Computed values

HSE06 on r²SCAN geometries predicts that As on Si's site at the Si core of the Frank partial of vacancy type in silicon carbide (P6_3mc) (4H polytype, Burgers vector 1/4[0001], line along ⟨11-20⟩, fault plane (0001), lowest core structure found, one defect per 12.3 Å of line) (remark: the same calculation in r2SCAN missed its lab check in Si) has a binding energy to the dislocation (positive = attractive) at a Fermi level 0.59 eV above the VBM of 0.96 eV and a binding energy to the dislocation (positive = attractive) at a Fermi level 2.27 eV above the VBM of 1.91 eV.
DFT-r2SCAN gives Mn on Ga's site at the perfect basal screw dislocation in gallium(III) nitride (P6_3mc) (Burgers vector 1/3⟨11-20⟩, line along ⟨11-20⟩, core structure: shuffle set, in the middle of a six-membered ring, one defect per 12.7 Å of line) (remark: this method missed its lab check in Si) a binding energy to the dislocation (positive = attractive) at a Fermi level 0.16 eV above the VBM of 0.80 eV and a binding energy to the dislocation (positive = attractive) at a Fermi level 2.15 eV above the VBM of 0.85 eV.
DFT-r2SCAN predicts that Si on Ga's site at the As core of the perfect 60° dislocation in gallium(III) arsenide (F-43m) (Burgers vector 1/2⟨110⟩, line along ⟨110⟩, glide plane (111), core structure: glide set, with a 5/7 ring and a single period, one defect per 16.0 Å of line) (remark: this method missed its lab check in Si; includes the potential of a charged line, which depends on the cell) has a segregation energy to the dislocation for charge state +1, sign chosen so that positive means attraction of 0.52 eV.
HSE06 on r²SCAN geometries predicts that interstitial La at the 90° Shockley partial in Si (Fd-3m) (Burgers vector 1/6⟨112⟩, line along ⟨110⟩, glide plane (111), core structure: glide set, with the single-period reconstruction, one defect per 15.4 Å of line) (remark: the same calculation in r2SCAN missed its lab check; the clean core has a lower form, which was corrected for) has a binding energy to the dislocation (positive = attractive) at a Fermi level 0.1 eV above the VBM of 3.31 eV and a binding energy to the dislocation (positive = attractive) at a Fermi level 0.98 eV above the VBM of 2.50 eV.
HSE06 on r²SCAN geometries gives Mn on Al's site at the Al core of the 30° Shockley partial in aluminum arsenide (F-43m) (Burgers vector 1/6⟨112⟩, line along ⟨110⟩, glide plane (111), core structure: glide set, with its core atoms paired along the line, one defect per 16.1 Å of line) (remark: the same calculation in r2SCAN missed its lab check in Si) a segregation energy to the dislocation for charge state 0, sign chosen so that positive means attraction of 1.02 eV.
HSE06 on r²SCAN geometries predicts that interstitial Cu at the Ga core of the Lomer edge dislocation in GaP (F-43m) (Burgers vector 1/2⟨110⟩, line along ⟨110⟩, glide plane (001), core structure: 5/7 ring, one defect per 15.4 Å of line) (remark: the same calculation in r2SCAN missed its lab check in Si; may be much too strong, as the cell's other dislocations add to the shear; includes the potential of a charged line, which depends on the cell; the crystal between the cell's cores is strongly sheared) has a segregation energy to the dislocation for charge state +1, sign chosen so that positive means attraction of 1.00 eV.